C2H2/Si(100)-(2×1)-Cl (one Cl bonded to each dimer atom), coverage 0.85 per nm², reacted: C2H2Cl (with Cl from the surface, on Si) by HSE06-D3//r2SCAN+rVV10 (remark: not checked against measurements; other products may be lower) → reactive chemisorption energy, gas-phase reference (negative = exothermic) -1.00 eV
wurtzite AlN co-doped with Mg (8.33% of cation sites) and Hf (8.33% of cation sites), (0001) film at -2% biaxial strain, one quasi-random Al40Mg4Hf4N48 cell by DFT-LDA (remark: not checked against measurements) → static relative permittivity ε_r normal to c at constant strain 8.45, ε_∥(0) for E ∥ c at fixed strain 10.65
the gas-phase reaction Co(CO)2(NO)(NMe3) → Co(CO)(NO)(NMe3) + CO by a collision-limit estimate on ωB97M(2)//PBE0-D3(BJ) (remark: not checked against measurements; the functionals disagree widely) → upper limit of log10 k∞ (k∞ in s⁻¹) at 200 °C -2.0, upper limit of log10 k∞ (k∞ in s⁻¹) at 300 °C 1.6, upper limit of log10 k∞ (k∞ in s⁻¹) at 400 °C 4.1
tetragonal (P42/nmc) HfO2 doped with 6.25 at.% Si (cation basis), clamped to the polar phase's (111) plane at +1% biaxial strain, in its own lowest orientation, one quasi-random Hf30Si2O64 cell by r2SCAN+rVV10 (remark: the tetragonal cell is distorted, and is tetragonal only on average) → density ρ 10.113 g cm⁻³, effective frequency of the polar phonons 234 cm^-1
rutile germania (space group P42/mnm, #136), In_Ge defect, charge -1, no free-carrier scattering, 1e20 defects/cm³, averaged over directions by HSE06 (partly with r2SCAN force constants) + T-matrix and Boltzmann transport (remark: the same calculation in r2SCAN missed its lab check on dopants that give free carriers; the defect's scattering is probably a little low) → k_L (T = 200 K) 65.8 W m⁻¹ K⁻¹, k_L (T = 400 K) 30.6 W m⁻¹ K⁻¹, k_L (T = 600 K) 20.2 W m⁻¹ K⁻¹
one added water molecule (whole or as two hydroxyls) in amorphous Ga-Zn oxide (Ga:Zn = 1:5), at a site beside a void where it rests at charge 0 as two hydroxyls, with O bonded to Zn at 2.02 Å, Zn at 2.03 Å, Zn at 2.22 Å, and O bonded to Zn at 1.99 Å, Zn at 2.03 Å, Zn at 2.08 Å by DD-PBE0 (remark: a learned potential made the glass; not checked against measurements, and a related check on crystals missed; one site in one model; includes a lasting rearrangement of the glass) → dissociation energy ΔE_diss (intact molecule → two hydroxyls) -0.88 eV
Ru(0001) with adsorbed cyclo-CCH(O)CH2CH2CCHCH2CH2 by r2SCAN+rVV10//rev-vdW-DF2 (remark: the same calculation in rev-vdW-DF2 missed its lab check) → formation energy w.r.t. H2O(g) + CH4(g) + H2(g) 7.55 eV
methylated silica glass (SiCOH) with equal numbers of methyl groups and Si atoms (simulation cell Si22C22O33H66), one CH4 molecule, at one cell's bottleneck, centred 2.01 Å from the nearest atom of the undisturbed glass, closest contact H to H 2.11 Å, at the transition state by r2SCAN+rVV10 (remark: the glass is a bond-switching model; what the saddle joins is unconfirmed; a lower path may be missing; the top is approximate, as no saddle converged) → Bader charge q_mol of the molecule 0.00 e, maximum bond length in the molecule 1.092 Å, maximum displacement d_max of any glass atom 2.16 Å, glass deformation energy E_def 0.18 eV, host distortion energy retained after the gas is removed 0.09 eV
the gas-phase reaction V(NEt2)4 + H2O → V(NEt2)3(OH) + HNEt2 by ωB97M-V//PBE0-D3(BJ) (remark: not checked against measurements; the barrier from the reactants' complex may be much higher) → apparent enthalpy barrier of the single step at 298 K, relative to infinitely separated reactants 27.2 kJ mol⁻¹, Gibbs free energy of activation at 298 K and 1 bar (one step, relative to separated reactants) 81 kJ mol⁻¹, Gibbs free energy of activation at 500 K and 1 bar (one step, relative to separated reactants) 115 kJ mol⁻¹, Gibbs free energy of activation at 700 K and 1 bar (one step, relative to separated reactants) 149 kJ mol⁻¹
α-PbO2-type polymorph of TiO2 with 2 Y-for-Ti and 2 Cl-for-O substitutions in 8 f.u., lowest arrangement found, stress-free, space group P-1 by r2SCAN+rVV10 (remark: not checked against measurements; the α-PbO2-type cell is probably only metastable; the α-PbO2-type cell is partly reconstructed; the α-PbO2-type cell's phonons weren't tested) → smallest unit-cell parameter 4.985 Å, intermediate lattice parameter 5.057 Å, maximum lattice parameter 6.095 Å, volume per formula unit 37.55 Å³, maximum displacement from an ideal lattice site 0.69 Å
zinc-blende boron phosphide (space group F-43m, #216), As_B defect, charge +1, 1 unpaired electron by r²SCAN → distance of the arsenic atom from its nominal lattice position 0.02 Å
[BiCl3(H2O)3](aq), octahedral, singlet by ωB97M-V/SMD//B3LYP-D4 with no outer waters → HOMO eigenvalue -9.726 eV, LUMO energy (may be a diffuse state) 0.347 eV, continuum solvation free energy ΔG_solv -157.9 kJ mol⁻¹, electric dipole moment 14.03 D